[r2SCAN+rVV10] 6-cation-layer unsupported (001) slab of anatase TiO2 (space group I41/amd), 2×2 slab, coverage of 3 HF per 57 Å² on each face (remark: not checked against measurements): average bond length d_avg of F at the surface (cation coordination number 1) = 1.84 Å, average net Bader charge of F with 1 cation neighbor at the surface = -0.69 e, mean bond length of surface fluorine with 2 cation neighbours = 2.02 Å, Bader partial charge averaged over surface fluorine atoms bridging 2 cations = -0.76 e, mean bond length of surface oxygen with 2 cation neighbours = 1.82 Å, Bader partial charge averaged over surface oxygen atoms bridging 2 cations = -1.07 e
[r2SCAN+rVV10] a free-standing (010) film of 6 cation layers cut from polar orthorhombic (Pca21) HfO2, polar axis c, with 1 HF taken up on each face per 26 Å² cell (remark: not checked against measurements): average bond length d_avg of F at the surface (cation coordination number 1) = 1.95 Å, average net Bader charge of F with 1 cation neighbor at the surface = -0.73 e, mean bond length of surface oxygen with 2 cation neighbours = 1.96 Å, Bader partial charge averaged over surface oxygen atoms bridging 2 cations = -1.21 e, mean bond length of surface oxygen with 4 cation neighbours = 2.19 Å, Bader partial charge averaged over surface oxygen atoms bridging 4 cations = -1.35 e
[r2SCAN+rVV10] a free-standing (101) film of 8 cation layers cut from polar orthorhombic (Pca21) Hf0.5Zr0.5O2, polar axis c, Hf and Zr in alternate planes, with 3 × (O replaced by 2 F) on each face per 37 Å² cell (remark: not checked against measurements): mean bond length of F bound to 1 cation (at the polarization's negative face) = 1.88 Å, mean Bader charge of F bound to 1 cation (at the polarization's negative face) = -0.65 e, average M–F_2c bond length on the negative polar face = 2.12 Å, ⟨q_Bader⟩ of F bound to 2 cations at the P− face = -0.74 e, average M–F_3c bond length on the negative polar face = 2.16 Å, ⟨q_Bader⟩ of F bound to 3 cations at the P− face = -0.78 e